DFT results

| Formula | Symmetry | System | Method | Remark | Energy relative to the ferromagnetically initialized configuration [meV per V atom] |
|---|---|---|---|---|---|
| In2VF6 | C2/m | no spin | DFT-PBEsol | - | 292.4 |
| orthorhombic PbVS₃ | Cmc2₁ | spins alternating (100) planes | LC-ωPBE | doubtful: it includes the strain energy of another functional's geometry | -17.24 |
| trigonal V₃Se₄Te₂ | P3m1 | no spin | r²SCAN+D3(BJ) | doubtful: it includes the strain energy of another functional's geometry | 180.8 |
| tetragonal Ca₂VO₄ | I4̄2d | spins alternating (001) planes | PBEsol+U | doubtful: it includes the strain energy of another functional's geometry | -5.64 |
| orthorhombic vanadium oxydibromide | Immm | no spin | DFT (LDA) | doubtful: it includes the strain energy of another functional's geometry | -11.17 |
| V4Se7S | P3m1 | no spin | MS-PBEl | doubtful: it includes the strain energy of another functional's geometry | 123.3 |
| HfZrVTe6 | Cm | no spin | vdW-DF-cx | doubtful: it includes the strain energy of another functional's geometry | 163.5 |
| monoclinic HfVSe₃Te | Pm | no spin | r²SCAN+D3(BJ) | doubtful: it includes the strain energy of another functional's geometry | 408.2 |
| rhombohedral Zr₂VAl₃ | R3̄m | spins alternating (10-11) planes | DFT (LDA) | doubtful: it includes the strain energy of another functional's geometry | -0.28 |
| trigonal VPtS₃Se | P3m1 | no spin | TM | doubtful: it includes the strain energy of another functional's geometry | 125.0 |
| cubic Cs₂KVBr₆ | Fm3̄m | no spin | DFT-PBEsol | - | 802.5 |
| V2Pt2Se7Te | P3m1 | no spin | DFT-r2SCAN | doubtful: it includes the strain energy of another functional's geometry | 319.1 |
| VSn2PtS8 | P-3m1 | no spin | r²SCAN+rVV10 | - | 308.3 |
| trigonal V₂SnO₆ | P3̄1m | spins alternating (0001) planes | TM | doubtful: it includes the strain energy of another functional's geometry | 8.17 |
| D022 VPt₃ | I4/mmm | no spin | TM | doubtful: it includes the strain energy of another functional's geometry | 16.15 |
| HfZr2VN4 | C2 | no spin | r²SCAN+rVV10 | doubtful: it includes the strain energy of another functional's geometry | 523.9 |
| VPt2S6 | R-3 | spins alternating (10-11) planes | DFT (LDA) | doubtful: it includes the strain energy of another functional's geometry | 84.45 |
| TaWV2Se8 | Imm2 | no spin | DFT-r2SCAN | doubtful: it includes the strain energy of another functional's geometry | 211.3 |
| tetragonal VNbTaO₆ | P4₂nm | spins alternating (001) planes | rSCAN | doubtful: it includes the strain energy of another functional's geometry | 5.98 |
| orthorhombic MgV₂O₄ | Cmcm | no spin | DFT-HSE06 | doubtful: it includes the strain energy of another functional's geometry | 1342 |